DFT results

## intermetallic Rh4Co (I4/m)
vdW-DF-C09 results
remark: doubtful: it includes the strain energy of another functional's geometry
energy of formation: 0.05 eV/atom

## Z phase (NbCrN), (101) surface, 5.5 Å thick film
HSE06 hybrid DFT results
theoretical band gap: 0.00 eV

## intermetallic HfTaFe4 (F-43m), aluminum-on-iron substitution, 1/16 substitution
r2SCAN+rVV10 results
remark: doubtful
net spin moment of the cell: 26.46 μB

## yttrium ruthenium oxide (Y3RuO7) (C2221)
DFT (PBEsol) results
remark: not the ground state
theoretical gap between filled and empty levels: 0.081 eV